DFT results

RbGa3O5 (100) surface in Pna21, orthorhombic by r2SCAN -> γ_surf 0.8 J/m^2
CaLa7Ta7SeO32 (010) surface in P1, triclinic by r2SCAN -> γ_surf 1.0 J/m^2
Hf4Ir2Pd2Sn2SbAs in C2, (10-1) surface by r2SCAN -> γ_surf 1.9 J/m^2
Sc23MoSe24S24 (011) surface in P1, triclinic by r2SCAN -> γ_surf 0.2 J/m^2
ZnIn2SnN4 (230) surface in Pmn21, orthorhombic by r2SCAN+rVV10 -> γ_surf 1.7 J/m^2
Cd2Al2O5 (211) surface in Ima2, orthorhombic by r2SCAN -> γ_surf 1.3 J/m^2
V3O (100) surface in P21/m, monoclinic by r2SCAN -> γ_surf 1.8 J/m^2
HfNbC2 (10-14) surface in R-3m, rhombohedral by r2SCAN -> γ_surf 1.7 J/m^2
ZrSn2 in Cmcm, (131) surface by r2SCAN -> γ_surf 0.9 J/m^2
KLa2Te3 in P63/mmc, (10-11) surface by PBEsol -> γ_surf 0.5 J/m^2
CuSc3SiS7 (11-21) surface in P63, hexagonal by r2SCAN (remark: perhaps lowered by a distortion) -> γ_surf 0.7 J/m^2
Ca2SiS4 in Pnma, (100) surface by r2SCAN -> γ_surf 0.6 J/m^2
TlLa7GaAl7O24 in R3, (2-1-13) surface by r2SCAN -> γ_surf 1.5 J/m^2
CaC2S2O6F6 (01-12) surface in R-3, rhombohedral by r2SCAN+rVV10 -> γ_surf 0.1 J/m^2
Ti4WC4N (101) surface in Cmcm, orthorhombic by r2SCAN -> γ_surf 3.2 J/m^2
GaAl3O6 (100) surface in Pc, monoclinic by r2SCAN -> γ_surf 1.8 J/m^2
ScNi3 in Cmcm, (131) surface by r2SCAN -> γ_surf 2.1 J/m^2
Hf3ZrO6 in Cmm2, (101) surface by LDA -> γ_surf 2.0 J/m^2
Ca5Zn3Ge4O16 (112) surface in P-1, triclinic by r2SCAN -> γ_surf 1.1 J/m^2
LiAl2AsS2 (001) surface in I-4m2, tetragonal by r2SCAN+rVV10 -> γ_surf 0.6 J/m^2
Nb4CN3 (10-10) surface in P-6m2, hexagonal by r2SCAN -> γ_surf 2.7 J/m^2
Be11PtSe12 (010) surface in Fdd2, orthorhombic by r2SCAN (remark: perhaps lowered by a distortion) -> γ_surf 0.1 J/m^2
Ir6Pt2B8IBr2 in P-1, (001) surface by r2SCAN -> γ_surf 0.0 J/m^2
YCo3B2 in P6/mmm, (10-10) surface by r2SCAN -> γ_surf 2.6 J/m^2